Calculated properties

Within r²SCAN, La4AgZn3 in P4/mmm is found to have a L* (CIELAB colour) of 82, a redness (a*) of -2, a b* (CIELAB color) of 0.00 and a CIELAB chroma C* of 2.